| crystal | system | functional | remark | result |
|---|---|---|---|---|
| interfacial N dangling bond backed by three Ga, with F added, in Al<sub>2</sub>O<sub>3</sub>/GaN(0001) | 1.2 Å deep in GaN, interface 2, N-face (000-1) GaN/Al<sub>2</sub>O<sub>3</sub> | HISS | one site in one model; a lower structure may be missing; the passivant doesn't stay bonded at the defect; the defect moves or rebonds away from this site; its depth differs with its charge; the same calculation in HSE06 missed its lab check | energy of the 0/-1 transition level relative to the valence-band edge of GaN 1.07 eV; energy of the -1/-2 transition level relative to the valence-band edge of GaN 2.15 eV |
| F_N near the Si<sub>3</sub>N<sub>4</sub>/GaN polar-face interfaces | 6.1 Å deep in GaN, interface 1, Ga-face (0001) GaN/Si<sub>3</sub>N<sub>4</sub> | TASK | one site in one model; a metastable level in HSE06; the same calculation in HSE06 missed its lab check | energy of the +2/+1 transition level relative to the valence-band edge of GaN 2.69 eV; energy of the +1/0 transition level relative to the valence-band edge of GaN 1.95 eV |
| O interstitial defect near the HfO<sub>2</sub>–GaN(0001) interface | 5.4 Å into the GaN from interface 2, the N face, (000-1), of GaN against HfO2, bonded to 4 Ga at charge +2, bonded to 2 Ga + 1 N at charge 0 | DFT-r2SCAN | one site in one model; a metastable level in HSE06; includes a wider rearrangement of the stack; the defect moves or rebonds away from this site; the same calculation in HSE06 missed its lab check | energy of the +2/+1 transition level relative to the valence-band edge of GaN 1.00 eV; energy of the +1/0 transition level relative to the valence-band edge of GaN 0.81 eV |
| nitrogen vacancy (V_N) in the vicinity of the SiO<sub>2</sub>/GaN(1-100) interface | 1.8 Å from interface 2 on the GaN side, site with 4 Ga neighbors | TASK | one site in one model; the defect moves or rebonds away from this site; a charge may be bound only by the small cell; the same calculation in HSE06 missed its lab check | energy of the +3/+1 transition level relative to the valence-band edge of GaN 0.74 eV |
| O interstitial defect near the Al<sub>2</sub>SiO<sub>5</sub>–GaN(0001) interface | 5.4 Å into the GaN from interface 2, the N face, (000-1), of GaN against Al2SiO5, bonded to 4 Ga at charge +2, bonded to 3 Ga at charge -2 | DFT-HSE06 | one site in one model; includes a wider rearrangement of the stack; the defect moves or rebonds away from this site; this method missed its lab check | energy of the +2/+1 transition level relative to the valence-band edge of GaN 1.49 eV; energy from the +2/+1 defect transition level up to the GaN CBM 1.72 eV; thermodynamic transition level ε(+2/+1) relative to the valence band maximum of amorphous Al<sub>2</sub>SiO<sub>5</sub> 2.44 eV; trap level (+2/+1) below E<sub>C</sub> of a-Al<sub>2</sub>SiO<sub>5</sub> 3.28 eV; energy of the +1/0 transition level relative to the valence-band edge of GaN 1.59 eV; energy from the +1/0 defect transition level up to the GaN CBM 1.62 eV |